When tricarbonyl(trimethylenemethane)ruthenium adsorbed on a full inhibitor layer of acetic acid (bound by AcOH + OH* → C2H3O2* + H2O; 3.4 per nm²), less one molecule per cell, on a-SiO2 with a surface OH coverage of 4.1 per nm² (1.45 nm² periodic slab model) is calculated with optB88-vdW//r2SCAN+rVV10 (remark: not checked against measurements; one patch of a glass that a learned potential made; the slab has a lower form), the molecular adsorption energy (negative if bound) is -0.79 eV.